Calculated properties

r2SCAN on HSE06 geometries predicts that a sulfur–zinc defect pair (SN–ZnAl) in wurtzite AlN (charge +1, spin 1/2, about Cs symmetry, nucleus: Zn with 3 N at 1.91 to 2.14 Å and 1 S at 2.23 Å, part of the defect, 2.14 Å from the atom with the most spin) has a net spin on the atom (in its Voronoi cell) of 0.054 electrons. optB88-vdW on rev-vdW-DF2 geometries predicts that an ordered monolayer of the phosphonic acid C2H7O3P (R-PO(OH)2 → RPO3H* + H*, R = ethyl, H* on a surface anion) on bare rutile SnO2(110) (4.66 molecules per nm², 2 per cell) (remark: not checked against measurements; sensitive to the slab's thickness; not every molecule is bonded to the surface) has a reaction energy per molecule (from the uncoated surface and the gas, negative if favourable) of -2.85 eV. HSE06-D3(BJ) on r2SCAN+rVV10 geometries gives a bilayer of GaSe-type Ga2SSe (S-Ga-Ga-Se from the bottom) on H-MoTe2 midway between AbA BaaB and AbA CbbC stacking (sites lettered from the bottom, anions in capitals, strained to a common lattice) (remark: not checked against measurements) an electrostatic potential step (vacuum above minus below) of 247.6 mV. rev-vdW-DF2 predicts that an ordered monolayer of the thiol C11H25NS (R-SH → RS* + ½ H2, R = 11-aminoundecyl) on clean W(110) (molecular coverage 4.04 nm⁻², 2 per periodic cell) (remark: this kind of calculation missed its lab check; such changes were mostly too negative) has a change in work function on coating of -2.53 eV.